gaseous BCl2(OPh) by PBE0-D3(BJ) -> electric dipole moment 2.17 D, energy of the highest-lying occupied molecular orbital -7.41 eV, theoretical HOMO-LUMO separation 6.64 eV, zero point energy 269.0 kJ mol⁻¹, S°_298 402 J/(mol K), wavenumber of the strongest IR-active mode in the harmonic approximation 1382 1/cm
bare TiN(100) slab, reaction Mo(PhEt)2 → C16H19Mo* + H* (by C-H scission, on the surface's metal atoms; Mo(PhEt)2 = bis(ethylbenzene)molybdenum) at a full inhibitor layer of bis(dimethylamino)dimethylsilane (bound by SiMe2(NMe2)2 → SiC4H12N* + C2H6N*; 1.1 per nm²), A = 1.78 nm², P = 10 Pa by transition-state theory on r2SCAN+rVV10 (remark: not checked against measurements; with estimated vibrations) -> E_a(from adsorbed state, 250 °C) in the Arrhenius rate law 1.71 eV, log10 of the attempt frequency for reaction from the adsorbed state in s⁻¹ at 250 °C 12.8, base-10 logarithm of the unimolecular rate constant from the adsorbed state in s⁻¹ at 250 °C -3.6, log10 of the reverse rate constant in s⁻¹ at 250 °C 11.7
dehydrated amorphous SiO2 surface exposing strained silicon atoms and bearing 1.4 free OH groups per square nanometer, Hf atom (in C11H13Hf; bonded to 11 C, and to O of the surface) of reacted HfCp2Me2 (split into C11H13Hf (on O) and CH3 (on Si)), coverage 0.69 × 10¹⁴ cm⁻² by r2SCAN ΔSCF on r2SCAN+rVV10 geometries (remark: its lab check passed, but had no case like this; one small patch, and a learned potential made the glass; the surface is metastable, as it has a lower form; its calibration, in a metal, may not carry over; other products may be lower; less sure for a transition metal in a compound) -> E_B(Hf 4f7/2) (adsorbate-free surface E_vac = 0, calibrated to one experimental line) 21.38 eV
MoO2(NH2)Cl2* → MoO2Cl2* + NH2* on the Mo/N-terminated β-Mo2N(001) surface by RPBE//rev-vdW-DF2 (remark: this method puts whole depositions too far uphill) -> reaction energy E_rxn, non-interacting separate adsorbates -0.48 eV
single gas-phase pair of neutral Ba atoms, lowest-energy spin-unrestricted solution found by scalar-relativistic ωB97M-V (remark: unlike r2SCAN's) -> net number of unpaired electrons at 1.3 Å 2, net number of unpaired electrons at 1.4 Å 4, net number of unpaired electrons at 1.5 Å 2, net number of unpaired electrons at 1.6 Å 2
the gas-phase dissociation In(OSiH3) → In + SiH3O by ωB97M-V//ωB97X-D3(BJ) (remark: not checked against measurements) -> bond dissociation energy (BDE) at 0 K 4.38 eV
clean Ru(0001) surface, reaction [C2H5S]* + Hf(NMe2)4 → NMe2* + [C2H5S]Hf(NMe2)3 (Hf(NMe2)4 = tetrakis(dimethylamido)hafnium) at a full inhibitor layer of ethanethiol (bound by EtSH → C2H5S* + ½ H2; 6.3 per nm²), less one molecule per cell,, 1.57 nm² supercell by rev-vdW-DF2//r2SCAN+rVV10 (remark: not checked against measurements; from a constrained structure, not a true saddle) -> apparent activation energy relative to the separated reactants 3.10 eV, E_a from the adsorbed state 3.65 eV
amorphous TiO2 with 4.1 OH per nm², TiCl4 adsorbed on a full inhibitor layer of aniline (bound by aniline + OH* → C6H6N* + H2O; 2.7 per nm²), 1.46 nm² cell by rev-vdW-DF2//r2SCAN+rVV10 (remark: not checked against measurements; one patch of a glass that a learned potential made) -> adsorption energy for molecular (undissociated) adsorption, negative if favourable -1.57 eV
reaction Sc(cyclo[C(CH2)CHCHCHCH])* → Sc* + cyclo[C(CH2)CHCHCHCH]* on Al/Sc-terminated Al3Sc(111) precovered with 12.1 N per nm², surface cell area 1.16 nm² by r2SCAN+rVV10//rev-vdW-DF2 (remark: the same calculation in rev-vdW-DF2 missed its lab check on clean surfaces' barriers; the surface itself rearranges; the layer rearranges into a higher form than its reference, and a lower one may exist; the layer rearranges into a lower form than its reference; the layer has a lower arrangement that the search missed; counts from the reactant's rearranged layer; the top may be too high, as its layer is in a higher form than the reactant's; may include a further rebuilding of the surface) -> E_a of the reverse step, with the products adsorbed apart as the reference 3.19 eV
gaseous HfF(OH)2, name: fluorodihydroxohafnium by ωB97M-V without VV10//ωB97X-D3(BJ) (remark: not checked against measurements) -> isotropic static electronic polarizability 8.60 Å3
clean GaN (11-20) facet, reaction Be (adatom) + Ga (top layer) → Be (top layer) + Ga (adatom) (an adatom's exchange into the top layer), 1.14 nm² surface cell by HSE06-D3(BJ)//r2SCAN+rVV10 (remark: not checked against measurements) -> E_a 0.74 eV, activation energy for the back reaction 2.62 eV
LaPdAs (space group P63/mmc), r2SCAN structure by GGA-PBEsol -> product of bulk resistivity and electron mean free path for current along a, with constant mean free path 84.7 ×10⁻¹⁶ Ω m², ρ₀λ product along c (constant mean free path approximation) 256 ×10⁻¹⁶ Ω m², ratio λ/⟨σ⟩ of mean free path to direction-averaged conductivity (constant λ) 109 ×10⁻¹⁶ Ω m²
a free-standing (100) film of 6 cation layers cut from antipolar orthorhombic (Pbca) ZrO2, indexed on a 10.1 × 5.3 × 5.1 Å cell, with 1 HCl taken up on each face per 27 Å² cell by r2SCAN+rVV10 (remark: not checked against measurements) -> average bond length of 2-fold coordinated surface Cl 2.75 Å, average Bader charge of surface Cl_2c -0.69 e, average bond length of 2-fold coordinated surface O 1.94 Å, average Bader charge of surface O_2c -1.17 e, average bond length of 4-fold coordinated surface O 2.20 Å, average Bader charge of surface O_4c -1.37 e
amorphous oxide of Ga and Zn in the atomic ratio 1:2, O atom (bonded to 4 Zn; 3.08 Å from the defect) at an O vacancy holding two H (charge +2; as one H on metal and a hydroxyl; the missing O was bonded to 1 Ga and 3 Zn; nearest metals Ga at 1.9 Å, Zn at 1.9 Å, Zn at 2.1 Å, Zn at 2.8 Å and Zn at 3.3 Å) by r²SCAN (remark: such values missed their lab check; a learned potential made the glass) -> ¹⁷O quadrupole coupling C_Q (eQV_zz/h) 2.16 MHz, EFG asymmetry parameter η 0.35
amorphous 1:3:2 indium-gallium-zinc oxide, H atom (of a hydroxyl; nearest O at 0.987 and 1.71 Å; its O has Ga at 1.89 Å (which has 5 O), Ga at 1.94 Å (5 O)) at an O vacancy holding two H (charge +2; as one H on metal and a hydroxyl; the missing O was bonded to 1 Ga and 3 Zn; nearest metals Ga at 1.7 Å, Zn at 2.1 Å, Zn at 2.2 Å, Zn at 2.7 Å and Ga at 3.0 Å) by LAK on r2SCAN geometries (remark: such values missed their lab check, which had only other elements; a learned potential made the glass; includes a lasting rearrangement of the glass) -> C_Q(²H) 0.222 MHz, EFG asymmetry parameter η 0.10
interstitial H near the a-HfO2/a-InGaZn4O7 interface, 6.4 Å from interface 2 in a-InGaZn4O7, bonded to 1 O for q = +1 and to 1 Ga for q = -1, E_F at the VBM of a-InGaZn4O7, relative to H2 molecules by HSE06 (remark: one site in one model; not checked against measurements) -> defect formation energy E_f for q = +1 -2.89 eV, defect formation energy E_f for q = 0 2.63 eV, defect formation energy E_f for q = -1 4.25 eV